Simulation summary

Calculations on Cs2LiIrCl6 [Fm-3m] with HSE12s yield a mean electron effective mass of 0.74 m_e.
With MS1, we obtain for La2H2Te2SeS [Pm] (remark: doubtful) a mean electron effective mass of 1.63 m_e.
Calculations on RbSbTe2 [R-3m] with HLE17 yield a mean electron effective mass of 0.20 m_e.
With r2SCAN+D4, we obtain for AlGa3Se8 [P1] a mean electron effective mass of 0.34 m_e.
Calculations on Cs2BaCa2Se4 [C2/m] with r2SCAN+D3(BJ) yield a mean electron effective mass of 0.32 m_e.
Calculations on Mg2Zn3Se3Te2 [R3m] with vdW-DF3-opt2 yield a mean electron effective mass of 0.11 m_e.
Calculations on BiAg2GaS4 [I-4] with DFT-PBEsol (remark: doubtful) yield a mean electron effective mass of 0.51 m_e.
Calculations on MgPb2Sn3Te6 [C2/m] with DFT-PBEsol yield a mean electron effective mass of 0.19 m_e.
With DFT-r2SCAN, we obtain for Bi5SbWO12 [P1] (remark: doubtful) a mean electron effective mass of 0.86 m_e.
With r2SCAN+D3(BJ), we obtain for CaSiPAs [I2_12_12_1] (remark: doubtful) a mean electron effective mass of 0.50 m_e.
With DFT-r2SCAN, we obtain for BaBi2O6 [P-31m] a mean electron effective mass of 0.46 m_e.
With DFT-r2SCAN, we obtain for KAg2SbSe3S [Cm] (remark: doubtful: it relaxed to a cell whose proportions differ from the given one's by over 8%) a mean electron effective mass of 0.20 m_e.
With DFT-r2SCAN, we obtain for Al3Tl2P3S3 [Pm] (remark: doubtful) a mean electron effective mass of 0.29 m_e.
With BEEF-vdW, we obtain for La2Al2SeS3 [Cm] a mean electron effective mass of 0.57 m_e.
Calculations on InGa4N5 [I-4m2] with DFT-r2SCAN yield a mean electron effective mass of 0.14 m_e.
Calculations on Ga4AlBP6 [P3m1] with DFT-PBEsol yield a mean electron effective mass of 0.24 m_e.
Calculations on magnesium germanium nitride [P3m1] with DFT (LDA) yield a mean electron effective mass of 0.15 m_e.
Calculations on YSc4InN6 [Pmmm] with DFT-r2SCAN yield a mean electron effective mass of 0.34 m_e.
Calculations on CsH2I [Pmmn] with PBEsol+D3 yield a mean electron effective mass of 1.07 m_e.
Calculations on Zn3PCl2I [Pm] with DFT-r2SCAN yield a mean electron effective mass of 0.27 m_e.
With DFT-r2SCAN, we obtain for ScInAl2N4 [P2/m] (remark: doubtful) a mean electron effective mass of 0.59 m_e.
With HISS, we obtain for Ga5P4As [R3m] a mean electron effective mass of 0.31 m_e.
Calculations on Li4H2O2BrCl [Pm] with DFT-r2SCAN yield a mean electron effective mass of 0.50 m_e.
Calculations on K2MgSnS4 [I-42m] with DFT-r2SCAN yield a mean electron effective mass of 0.44 m_e.